Computed values

Within r2SCAN+D3(BJ), CuZn2Te3 in P3m1 (at 2 GPa) is found to have a calculated band gap of 0.00 eV.
hexagonal PrCo₆GaSi₅ in P6mm was studied in PBE, where its formation energy equals -0.42 eV/atom.
Sn4S2SeTe in Pmm2 was studied in rev-vdW-DF2, where its formation energy equals -0.43 eV/atom.
Within GFN1-xTB (tight binding), monoclinic CSi₂ in C2/m (-1.6% biaxial strain in the (100) plane) is found to have a density of states at the Fermi level of 0.123 states/eV per atom, an energy relative to the unstrained cell of 6.532 meV/atom and a mean in-plane stress, positive in tension of -4.560 GPa.